Computed values

[PBEsol] ZrCo2P2, (100) film, about 7 Å thick (on the ordered crystal's own axes), with Mn for the outermost Co: work function = 4.5 eV
[HSE06] In5P2Sb3 (space group Immm), (010) surface, 11.5 Å film: work function = 4.4 eV
[r2SCAN] Mg2Au4CuSn (space group R-3m, No. 166), (10-10) surface plane, 6.6 Å thin film: work function = 4.3 eV
[optB88-vdW] NbRu5 (space group Cmmm, No. 65), (100) surface plane, 7.6 Å thin film: work function = 4.4 eV
[r2SCAN] CoCrP2 (space group P2_1/m, No. 11), (001) surface plane, 11.6 Å thin film (remark: doubtful: the cells may be in different spin or electronic states, so their differences needn't come from the stated change): work function = 5.3 eV
[PBEsol] SrLa4Se5 (space group I4/mmm, No. 139), (110) surface plane, 6.0 Å thin film: work function = 2.6 eV
[SCAN+rVV10] AgCuZn2 (space group I-4m2), (100) surface, 7.4 Å film (remark: doubtful): work function = 4.4 eV
[PBEsol] V2Pd3 (space group Cmcm), (001) surface, 8.7 Å film: work function = 4.8 eV
[r2SCAN] IrNiO4, thin (010)-oriented layer, ~12 Å slab cut parallel to the {110} planes of the tetragonal parent structure (remark: doubtful): work function = 6.9 eV
[PBEsol] L10 PtHg, (110) surface plane, 4.2 Å thin film: work function = 5.0 eV
[r2SCAN] Fe5Co6Si (space group Immm), (001) surface, 5.9 Å film: work function = 5.0 eV
[PBEsol] MnCu3Al4 (space group P4/mmm, No. 123), (110) surface plane, 10.3 Å thin film: work function = 4.6 eV
[r2SCAN] CaO4 (space group P2/m, No. 10), (110) surface plane, 9.1 Å thin film: work function = 5.4 eV
[GAM] ordered Zr0.5Ti0.5B2 (space group P6/mmm, No. 191), (11-20) surface plane, 7.7 Å thin film: work function = 4.0 eV
[PBEsol] CaLaO4 (space group Cm, No. 8), (010) surface plane, 8.0 Å thin film: work function = 4.4 eV
[HSE06] CaCu2GaGe (space group Imm2, No. 44), (100) surface plane, 12.0 Å thin film: work function = 3.4 eV
[r2SCAN+rVV10] Cr2Se2ClI (space group Pmm2), sheet, 2 layers (remark: doubtful): work function = 6.4 eV
[PBEsol] Mg6AuBi2 (space group P-62m, No. 189), (10-10) surface plane, 6.6 Å thin film (remark: doubtful): work function = 3.9 eV
[r2SCAN] MgCo4Sn6 (space group I-42m, No. 121), (001) surface plane, 14.0 Å thin film: work function = 4.7 eV
[HSE06] Ti2MoGe6 (space group C222, No. 21), (001) surface plane, 13.4 Å thin film: work function = 4.0 eV
[HSEsol] Ir5Pt (space group Cmmm), (010) surface, 17.3 Å film: work function = 5.9 eV
[WC] La2ScAg (space group P4mm), (110) surface, 15.1 Å film: work function = 2.3 eV
[AM05] Hf3Zn2In, thin (101)-oriented layer, ~12 Å slab cut parallel to {301} of the tetragonal parent structure, with Cu occupying the outermost Zn sites: work function = 3.7 eV
[LDA] Ti3Zn2Ga (space group Cmmm, No. 65), (100) surface plane, 5.9 Å thin film: work function = 4.1 eV